Simulation summary

At the r2SCAN+rVV10 level, SnHgTl2Se4 (I-42m) shows an EFG asymmetry (Tl) of 0.03, a zz component of the Hg electric-field-gradient tensor in its principal axis system of -9.86 ×10²¹ V/m², an EFG asymmetry (Hg) of 0.00, a size of the Hg NMR quadrupolar coupling C_Q of 92.3 MHz and a Hg NQR frequency ν_NQR (highest line) of 46.2 MHz.
According to r2SCAN, Pt2RhMo (Pmm2) has an EFG asymmetry (Mo) of 0.64 and an EFG asymmetry (Rh) of 0.42.
According to r2SCAN, IrRh2Fe (Cmmm) has an EFG asymmetry (Fe) of 0.50, an EFG asymmetry (Rh) of 0.03, a zz component of the Ir electric-field-gradient tensor in its principal axis system of -3.10 ×10²¹ V/m² and an EFG asymmetry (Ir) of 0.17.
According to r2SCAN, Ba2AgAuZn (P21/m) has an EFG asymmetry (Ag) of 0.29, a zz component of the Au electric-field-gradient tensor in its principal axis system of 24.7 ×10²¹ V/m², an EFG asymmetry (Au) of 0.56, a size of the Au NMR quadrupolar coupling C_Q of 326 MHz and an Au NQR frequency ν_NQR (highest line) of 172 MHz.
According to r2SCAN, AuCa6Sr2 (Fm-3m) has an EFG asymmetry (Ca) of 0.00.
At the r2SCAN+rVV10 level, Au3Ba3P2 (Cmcm) shows an EFG asymmetry (P) of 0.09.
At the r2SCAN level, BiInAu4 (Cmcm) shows an EFG asymmetry (Bi) of 0.04.
At the r2SCAN level, IrRuInBa3O9 (P63mc) shows an EFG asymmetry (Ru) of 0.13.
According to r2SCAN, Al2Ir2NiCrTi2 (P-4m2) has an EFG asymmetry (Ti) of 0.14.
At the r2SCAN level, IrPdBi2O8 (P2/m) shows an EFG asymmetry (Bi) of 0.16, a zz component of the Ir electric-field-gradient tensor in its principal axis system of 10.7 ×10²¹ V/m² and an EFG asymmetry (Ir) of 0.41.
At the r2SCAN level, Au4PtPd (Amm2) shows an EFG asymmetry (Pd) of 0.01, a zz component of the Pt electric-field-gradient tensor in its principal axis system of -1.81 ×10²¹ V/m² and an EFG asymmetry (Pt) of 0.74.
According to r2SCAN, PtRhVTa (Pmmm) has an EFG asymmetry (Rh) of 0.49, a zz component of the Pt electric-field-gradient tensor in its principal axis system of -6.72 ×10²¹ V/m² and an EFG asymmetry (Pt) of 0.18.
At the r2SCAN level, SnIr5Mn2B2 (P4/mbm) shows an EFG asymmetry (B) of 0.26.
According to r2SCAN, Pt2ScY (Amm2) has an EFG asymmetry (Y) of 0.07.
At the r2SCAN+rVV10 level, AuLaBaTe2S (Cmcm) shows an EFG asymmetry (Ba) of 0.18.
At the r2SCAN level, IrHfGe (Pnma) shows an EFG asymmetry (Hf) of 0.35, a zz component of the Ir electric-field-gradient tensor in its principal axis system of -8.80 ×10²¹ V/m² and an EFG asymmetry (Ir) of 0.67.
At the r2SCAN level, HgRhLa (Cmcm) shows an EFG asymmetry (La) of 0.66 and a La NQR frequency ν_NQR (highest line) of 4.00 MHz.
At the r2SCAN level, Zn2PtLa (Cmcm) shows an EFG asymmetry (La) of 0.18, a zz component of the Pt electric-field-gradient tensor in its principal axis system of 38.1 ×10²¹ V/m² and an EFG asymmetry (Pt) of 0.28.
At the r2SCAN level, Os2Lu2Si2C (C2/m) shows an EFG asymmetry (Lu) of 0.08, a zz component of the Os electric-field-gradient tensor in its principal axis system of -16.4 ×10²¹ V/m² and an EFG asymmetry (Os) of 0.53.
According to r2SCAN, Zn2Ir3Fe (Cmmm) has an EFG asymmetry (Fe) of 0.21.
According to r2SCAN, IrNiCo (Imm2) has an EFG asymmetry (Ni) of 0.11.
At the r2SCAN level, 193Ir Mössbauer spectroscopy of IrPtO4 (I41md) shows an EFG asymmetry (Ir) of 0.70.
According to r2SCAN, PtRuMnTa (Pmmm) has an EFG asymmetry (Ta) of 0.45 and an EFG asymmetry (Mn) of 0.63.
At the r2SCAN level, VNi2PdPt (P21/m) shows an EFG asymmetry (V) of 0.08.